[RPBE//rev-vdW-DF2] CH3OH* → CH2OH* + H* on acac-precovered Rh(211) (1.7 acac/nm²), 1.78 nm² cell, acac: acetylacetonate (remark: the barrier may be too high, as the path starts above the reactants' lowest state; the clean surface's cell may differ in width): change in transition-state energy from the clean surface, with both energies relative to the gas = -0.11 eV
[RPBE//rev-vdW-DF2] reaction SiH3CH3* → CH3* + SiH3* on Ni-terminated δ-Ni2Si(100) (axes b < a < c) precovered with 2.9 PF3 per nm², 1.05 nm² surface supercell (remark: the barrier may be too high, as the path starts above the reactants' lowest state; the layer rearranges into a higher form than its reference, and a lower one may exist; the clean surface's value is doubtful): change in transition-state energy from the clean surface, with both energies relative to the gas = 0.70 eV
[optB88-vdW//rev-vdW-DF2] reaction Ir(C2H4)2(acac)* → Ir(C2H4)(acac)* + C2H4* on Ir(111) precovered with 15.5 Zn per nm², 1.61 nm² cell, acac: acetylacetonate (remark: the same calculation in rev-vdW-DF2 missed its lab check on clean surfaces' barriers; it binds differently on the clean surface; the clean surface's value is doubtful): change in transition-state energy from the clean surface, with both energies relative to the gas = 1.79 eV
[RPBE//rev-vdW-DF2] CH3OH* → CH2OH* + H*, Ru(0001), 1.9 chd nm⁻² precoverage, 1.59 nm² cell, chd: 1,3-cyclohexadiene (remark: the clean surface's cell may differ in width): change in transition-state energy from the clean surface, with both energies relative to the gas = 0.36 eV
[optB88-vdW//rev-vdW-DF2] reaction Cu(P(CH3)3)(Cp)* → Cu(P(CH3)3)* + (Cp)* on Al-terminated θ-CuAl2(001) precovered with 6.6 CH3 per nm², 1.83 nm² surface supercell (remark: the same calculation in rev-vdW-DF2 missed its lab check on clean surfaces' barriers; the saddle has no imaginary mode on a rigid slab; the surface itself rearranges; the layer rearranges into a higher form than its reference, and a lower one may exist; it binds differently on the clean surface): change in transition-state energy from the clean surface, with both energies relative to the gas = 1.65 eV
[r2SCAN+rVV10//rev-vdW-DF2] SiH3CH3* → SiH2CH3* + H* on Ni/Si-terminated NiSi(111) with 0.6 iPr-dad per nm², 1.54 nm² cell, iPr-dad: 1,4-diisopropyl-1,4-diazabutadiene (remark: the same calculation in rev-vdW-DF2 missed its lab check on clean surfaces' barriers; the saddle is mainly another motion than the bond's breaking; the clean surface's cell may differ in width; it binds differently on the clean surface): change in transition-state energy from the clean surface, with both energies relative to the gas = 0.07 eV
[r2SCAN+rVV10//rev-vdW-DF2] the reaction MoBr4* → MoBr3* + Br* on Mo(110) precovered with 10.7 O per nm², 1.12 nm² cell (remark: the same calculation in rev-vdW-DF2 missed its lab check on clean surfaces' barriers; the layer has a lower arrangement that the search missed; the layer rearranges into a higher form than its reference, and a lower one may exist; the clean surface's value is doubtful): change in transition-state energy from the clean surface, with both energies relative to the gas = 3.47 eV
[RPBE//rev-vdW-DF2] the reaction Pt(CH3)2(CO)2* + H* → Pt(CH3)(CO)2* + CH4* on Si-terminated PtSi(011) (axes b < a < c) precovered with 2.5 H per nm², 1.58 nm² cell: change in transition-state energy from the clean surface, with both energies relative to the gas = 0.06 eV
[RPBE//rev-vdW-DF2] dissociation of adsorbed RuCl2(CO)3 into adsorbed RuCl2(CO)2 and CO on Al-terminated RuAl(100) with 13.0 preadsorbed H atoms per nm², 1.07 nm² surface supercell (remark: the barrier may be too high, as the path starts above the reactants' lowest state; the layer rearranges into a higher form than its reference, and a lower one may exist; the clean surface's value is doubtful): change in transition-state energy from the clean surface, with both energies relative to the gas = -0.09 eV
[RPBE//rev-vdW-DF2] SiH2I2(ads) → SiHI2(ads) + H(ads) on TaSi2(10-12) (Si termination, Ta precoverage 17.7 nm⁻²), 1.53 nm² surface supercell (remark: the layer has a lower arrangement that the search missed; the surface itself rearranges; only an estimate, as no saddle converged; a reactant or product has no intact minimum; the clean surface's value is doubtful; it binds differently on the clean surface): change in transition-state energy from the clean surface, with both energies relative to the gas = -0.01 eV
[optB88-vdW//rev-vdW-DF2] H2O* → OH* + H* on Si-terminated NiSi2(111) with 15.6 Si/nm² preadsorbed, 1.15 nm² surface supercell (remark: the same calculation in rev-vdW-DF2 missed its lab check on clean surfaces' barriers; the surface itself rearranges; it binds differently on the clean surface): change in transition-state energy from the clean surface, with both energies relative to the gas = -0.18 eV
[rev-vdW-DF2] Co(CO)3(NO)* → Co(CO)3* + NO* on CoSi2(111) with Si termination and a N(CH3)2 precoverage of 2.7 per nm², 1.12 nm² surface supercell (remark: this method missed its lab check on clean surfaces' barriers; the clean surface's value is doubtful; DFT didn't follow the whole path): change in transition-state energy from the clean surface, with both energies relative to the gas = -0.38 eV